With MS-PBEl, we obtain for CaLa2Ru [R-3m, no. 166] a near-Fermi-level density of states (DOS, window half-width ≈ 0.2 eV) of 0.745 states/eV per atom and an average Fermi velocity of 3.102 10⁵ m/s.
Calculations on Zr2PdNiZn2In2 [P-4m2, no. 115] with DFT-LDA yield a near-Fermi-level density of states (DOS, window half-width ≈ 0.2 eV) of 0.372 states/eV per atom.